According to DFT-r2SCAN, orthorhombic La$_{2}$YAgS$_{5}$ (space group Cmc2$_{1}$) has an electron density of states mass of 0.87 m_e, an effective density of conduction states at 300 K of 2e+19 per cm³, a distance to the next conduction band of 0.56 eV, a hole mass of 0.72 m_e, a hole density of states mass of 0.92 m_e and an effective density of valence states at 300 K of 2.2e+19 per cm³.
According to DFT-r2SCAN, cubic Ta$_{6}$InSb (space group Pm$\bar{3}$) has a states at the Fermi level per eV per atom of its element (Ta 5d) of 1.40, a states at the Fermi level per eV per atom of its element (In 5s) of 0.025, a states at the Fermi level per eV per atom of its element (In 5p) of 0.33, a states at the Fermi level per eV per atom of its element (Sb 5s) of 0.021 and a states at the Fermi level per eV per atom of its element (Sb 5p) of 0.16.
At the r2SCAN+U level, monoclinic Sr$_{2}$NiRhO$_{5}$ (space group Cc) shows an energy above hull of 107 meV/atom and a density of 5.95 g/cm³.
According to DFT-r2SCAN, L12 Mg$_{3}$In has a unscreened plasma energy of free electrons of 7.81 eV, a lowest plasmon of 11.53 eV, a plasmonic quality −ε1/ε2 at 633 nm of 1.8, a sunlight absorbed by an opaque piece of 16 %, a daylight through a 10 nm film of 19 % and a mean interband ε2 from 800 to 2500 nm of 42.
At the r2SCAN + spin-orbit coupling level, Sr4Hf3TiO12 (space group P-1) shows a valence spin splitting of 0.00 meV, a valence spin splitting coefficient α of 0.00 eV Å, a conduction spin splitting of 0.00 meV and a conduction spin splitting coefficient α of 0.00 eV Å.
At the r2SCAN+rVV10 level, monoclinic C$_{12}$H$_{16}$Br$_{2}$MnN$_{8}$ (space group C2/c) shows a mean Bader charge (Mn) of 1.46 e, a mean Bader charge (C) of 0.29 e, a mean Bader charge (N) of -0.84 e, a mean Bader charge (H) of 0.20 e and a mean Bader charge (Br) of -0.74 e.
At the DFT-r2SCAN level, orthorhombic Ti$_{2}$PdPt (space group Cmmm) shows a width of hyperbolic range of 0.00 eV and a mean interband ε2 from 800 to 2500 nm of 36.
According to DFT-r2SCAN, hexagonal CaCo$_{6}$As$_{4}$ (space group P$\bar{6}$m2) has a resistivity times mean free path along worst axis of 77.8 ×10⁻¹⁶ Ω m².
According to DFT-r2SCAN, Ti2Pd5Pt5 (space group C2/m) has a permittivity at 633 nm (ε1) of -3.2 and a permittivity at 633 nm (ε2) of 38.
According to DFT-r2SCAN, tetragonal Li$_{2}$TlNbS$_{4}$ (space group I$\bar{4}$2m) has a field gradient Vzz (Nb) of -3.20 ×10²¹ V/m², a field gradient's asymmetry (Nb) of 0.00, a quadrupole coupling size (Nb) of 24.7 MHz, a highest NQR line (Nb) of 4.12 MHz, a field gradient Vzz (S) of -0.59 ×10²¹ V/m² and a field gradient's asymmetry (S) of 0.95.
At the r2SCAN+U level, orthorhombic YCrTiO$_{5}$ (space group Pbam) shows a mean Bader charge (Y) of 2.29 e, a mean Bader charge (Cr) of 1.87 e, a mean Bader charge (Ti) of 2.33 e and a mean Bader charge (O) of -1.30 e.
At the DFT-r2SCAN level, rhombohedral Cu$_{5}$Zn$_{5}$Ga$_{2}$ (space group R$\bar{3}$m) shows a resistivity times mean free path along worst axis of 15.4 ×10⁻¹⁶ Ω m².